DFT results

Formula	Symmetry	Case	Method	Remark	Result
cubic SiC	F-43m, #216	slip by 1/6[11-2] on the (111) plane, glide set, εxx = εyy = +2% with z along the slip-plane normal	PBEsol on r²SCAN geometries	not checked against measurements	unstable stacking fault energy (relaxed only along the normal) 2628 mJ/m²; fault energy after the whole slip (relaxed only along the normal) 19.2 mJ/m²
cubic BeSe	F-43m, #216	slip by 1/2[1-10] on the (111) plane, on the shuffle plane	r2SCAN	not checked against measurements	unstable stacking fault energy (also relaxed sideways) 1311 mJ/m²; fraction of the slip at the energy's maximum (also relaxed sideways) 0.5
cubic BAs	F-43m, #216	slip by 1/2[1-10] on the (111) plane, shuffle-set slip, 10×10²⁰ conduction electrons per cubic centimeter	PBEsol on r²SCAN geometries	not checked against measurements	unstable stacking fault energy (also relaxed sideways) 2330 mJ/m²
hexagonal InN	P6₃mc, #186	slip by 1/3[-12-10] on the (10-10) plane, interplanar spacing at the slip plane 2.04 Å, 2% biaxial compressive strain in the slip plane	LDA on r²SCAN geometries	not checked against measurements	unstable stacking fault energy (relaxed only along the normal) 1270 mJ/m²
cubic Au	Fm-3m, #225	slip by 1/2[110] on the (001) plane	r2SCAN	not checked against measurements	unstable stacking fault energy (relaxed only along the normal) 249 mJ/m²; fraction of the slip at the energy's maximum (relaxed only along the normal) 0.5; greatest restoring stress (relaxed only along the normal) 3.34 GPa
hexagonal SnAu	P6₃/mmc, #194	slip by 1/3[11-20] on the (0001) plane, slip between atomic layers separated by 1.40 Å	LDA on r²SCAN geometries	not checked against measurements	unstable stacking fault energy (relaxed only along the normal) 782 mJ/m²
hexagonal Os	P6₃/mmc, #194	slip by 1/3[1-100] on the (0001) plane, εxx = εyy = +2%, with x and y in the plane	r2SCAN	not checked against measurements	unstable stacking fault energy (relaxed only along the normal) 1403 mJ/m²; fraction of the slip at the energy's maximum (relaxed only along the normal) 0.56; greatest restoring stress (relaxed only along the normal) 25.30 GPa; fault energy after the whole slip (relaxed only along the normal) 912 mJ/m²
cubic BN	F-43m, #216	slip by 1/2[1-10] on the (110) plane	LDA on r²SCAN geometries	not checked against measurements; the true top may lie between two points	unstable stacking fault energy (also relaxed sideways) 6761 mJ/m²
cubic W	Im-3m, #229	slip by 1/2[1-11] on the (110) plane	PBEsol on r²SCAN geometries	not checked against measurements	unstable stacking fault energy (relaxed only along the normal) 1816 mJ/m²
cubic Ag	Fm-3m, #225	slip by 1/6[11-2] on the (111) plane, εxx = εyy = +2%, with x and y in the plane	r2SCAN	not checked against measurements	unstable stacking fault energy (relaxed only along the normal) 118 mJ/m²; fraction of the slip at the energy's maximum (relaxed only along the normal) 0.52; greatest restoring stress (relaxed only along the normal) 2.12 GPa; fault energy after the whole slip (relaxed only along the normal) 19.2 mJ/m²
cubic GaN	F-43m, #216	slip by 1/6[11-2] on the (111) plane, glide set	HSE06 on r²SCAN geometries	not checked against measurements	unstable stacking fault energy (relaxed only along the normal) 1853 mJ/m²; fault energy after the whole slip (relaxed only along the normal) -71.1 mJ/m²
cubic ZnS	F-43m, #216	slip by 1/2[1-10] on the (111) plane, shuffle-set slip, 2×10²⁰ conduction electrons per cubic centimeter	HSE06 on r²SCAN geometries	not checked against measurements	unstable stacking fault energy (relaxed only along the normal) 939 mJ/m²